Simulation summary

Task: estimate the r2SCAN meta-GGA result for Gd3MnAlS7 [#173].
Answer: high-frequency edge of the phonon DOS 490 cm⁻¹, maximum ωLO(Γ) 490 cm⁻¹, centroid of the phonon DOS 204 cm⁻¹, Debye temperature from the first moment of the phonon density of states 392 K, largest phonon DOS gap 68 cm⁻¹ and vibrational energy at 0 K 38.0 meV/atom

Task: estimate the r2SCAN meta-GGA result for SrSeO4 (strontium selenate) [#63].
Answer: vibrational free energy F_vib at T = 50 K 68 meV/atom, vibrational free energy F_vib at T = 100 K 66 meV/atom, vibrational free energy F_vib at T = 200 K 53 meV/atom, vibrational free energy F_vib at T = 298 K 32 meV/atom, vibrational free energy F_vib at T = 600 K -66 meV/atom and vibrational free energy F_vib at T = 1000 K -250 meV/atom

Task: estimate the r2SCAN meta-GGA result for BaSiO3 (barium metasilicate) [#15] (evaluated at temperature T = 600 K).
Answer: 50% thermal conductivity accumulation frequency 45 cm⁻¹ and 90% thermal conductivity accumulation frequency 144 cm⁻¹

Q: What does r2SCAN meta-GGA give for Ba3Ti2O7 [#42] (remark: signs depend on the cell's orientation)?
A: The piezo coefficient d15 is -135 pC/N, the piezo coefficient d24 is -2.4 pC/N, the piezo coefficient d31 is -14.5 pC/N, the piezo coefficient d32 is 12.5 pC/N and the piezo coefficient d33 is -23.7 pC/N.

Task: estimate the r²SCAN+rVV10 result for C4H8Li2O8 [#2].
Answer: average self-force constant of Li 80 N/m, average self-force constant of H 239 N/m, average self-force constant of C 830 N/m and average self-force constant of O 473 N/m

Task: estimate the r²SCAN+rVV10 result for ordered Ba0.25Ca0.75Se [#123].
Answer: per-axis rms displacement of Ba atoms from equilibrium at 298 K 0.093 Å, per-axis rms displacement of Ca atoms from equilibrium at 298 K 0.108 Å and per-axis rms displacement of Se atoms from equilibrium at 298 K 0.104 Å

Task: estimate the r²SCAN+rVV10 result for TlTmS2 [#166].
Answer: u_rms of Tl along c at 298 K 0.159 Å, root mean square atomic displacement (Tl, ⊥ c, 298 K) 0.142 Å, u_rms of Tm along c at 298 K 0.096 Å, root mean square atomic displacement (Tm, ⊥ c, 298 K) 0.080 Å, u_rms of S along c at 298 K 0.094 Å and root mean square atomic displacement (S, ⊥ c, 298 K) 0.090 Å

Task: estimate the r2SCAN meta-GGA result for SrPd2Al [#59].
Answer: plasma frequency along the a axis 5.7 eV, plasma frequency along the b axis 5.1 eV and Drude plasma energy ħω_p in the c direction 2.3 eV